Simulation summary

Calculations on Pb substituting for In (site 3 of 5) in Ca3In12Sn in P4/mmm (1 in 24) with HSE06 yield a density of states within about 0.4 eV of the Fermi level of 0.429 states/eV per atom.
With AM05, we obtain for tetragonal diplatinum silicide a density of states within about 0.4 eV of the Fermi level of 0.274 states/eV per atom.